First-principles data

| Formula | Symmetry | Functional | HSE06 Rashba coefficient αR at the CBM [eV Å] | Overall uniaxial spin fraction at the conduction band minimum in HSE06 [%] | Offset of the smallest direct gap above the band gap from the HSE06 hybrid functional with spin-orbit interaction [eV] | Overall uniaxial spin fraction at the valence band maximum in HSE06 [%] | Valley splitting at the valence band maximum (HSE06) [meV] |
|---|---|---|---|---|---|---|---|
| LaBi₂Te₄I | P3m1 | HSE06 with spin-orbit coupling | 3.62 | 50 | 0.00 | 50 | 0.000 |